Simulation summary

[r2SCAN] added oxygen atom in amorphous Ti₃₇Al₂₇C₃₆, in one cell, at the highest saddle of the easiest endless path, with nearby atoms Al 1.77, Al 1.78, Ti 2.12 Å away (remark: a learned potential made the glass): O partial volume (approx.) = 7.4 Å³, maximum atomic displacement in the host (occurring for Al) = 0.25 angstrom